DFT results

The reaction SiH2(g) + H* → SiH3* (insertion in a surface bond) at a surface Ge atom on H-covered Ge(110) (1.36 nm² cell) was studied in HSE06-D3(BJ)//r2SCAN+rVV10 (remark: not checked against measurements; a structure isn't fully relaxed), where its reaction energy (from the separated reactants to the product) equals -3.09 eV.